Computed values

tetragonal Cs$_2$SnTe$_5$ (I4/mcm); r2SCAN+rVV10; κ$_L$ along a at 300 K (BTE, r2SCAN): 0.45 W/m·K; r2SCAN lattice thermal conductivity κ$_L$ in the b direction at 300 K from the phonon Boltzmann equation: 0.45 W/m·K; κ$_{ph}$ ∥ c (300 K, BTE, r2SCAN): 0.86 W/m·K; thermal-conductivity-weighted median phonon mean free path at 300 K from r2SCAN BTE calculations: 9.6 nm; lattice contribution to the thermal conductivity at 300 K (directional average, single isotope per element, r2SCAN + BTE): 0.59 W/m·K; 4-phonon to total scattering rate ratio for heat-carrying modes (phonon BTE, r2SCAN, 300 K): 12.6 %
anti-Ruddlesden–Popper Ca$_4$As$_2$O; r2SCANh; net magnetic moment μ: 0.0 μB per atom
cubic In$_4$GeS$_4$ (Pa-3); DFT (r2SCAN); largest eigenvalue of κ$_{lat}$ (r2SCAN, phonon BTE, T = 300 K): 4.22 W/m·K
orthorhombic ditantalum silicide (Pnma), (001) slab; DFT (r2SCAN); work function φ: 4.4 eV
rhombohedral CdInSbTe (R3m), gap: G0W0, wavelength: 365, period: 100, width: 30, height: 150; Meep, on r2SCAN+rVV10 with the gap of G0W0@r2SCAN; polarization extinction ratio (PER) of the wire grid at 365 nm: 23.9 dB; wire-grid transmittance T at λ = 365 nm: 68 %
La2SiP (C2/m); DFT (r2SCAN); G: 28 GPa; Young's modulus E: 74 GPa
rhombohedral lutetium carbodiimide (R32); G0W0@r2SCAN; theoretical difference between the direct and fundamental G0W0 band gaps without excitonic effects: 0.04 eV
triclinic BaSi$_7$P$_{10}$ (P1); PBEsol, with HSE06's band energies (remark: not converged); hole momentum relaxation time: 13 fs; μ(m*$_{DOS}$/m$_0$)^(3/2) for holes: 63 cm2/V·s; ambipolar charge-carrier mobility (μ$_{amb}$): 31.1 cm2/V·s
monoclinic CaVSi$_2$O$_6$ (C2/c); r2SCAN+U; theoretical band gap: 2.5 eV
Sr2Pd2Ge (Fdd2); r2SCAN, with independent particles; k (film, λ = 248 nm): 1.70; thin-film refractive index (n) at λ = 248 nm: 1.46
tetragonal Tb$_2$PtAl$_4$Si$_2$ (I4/mmm); DFT (r2SCAN) (remark: 4f levels left out); theoretical band gap: 0.0 eV
orthorhombic Ba$_4$HgO (Cmcm); DFT (r2SCAN); photon-energy span of the optically clear window above the lowest-lying plasmon mode: 0.00 eV; width of the energy window where the principal components of Re ε differ in sign: 0.00 eV; CIELAB chroma C*$_{ab}$: 12; CIE 1976 lightness (L*): 73; a* value: 4; b* value: 11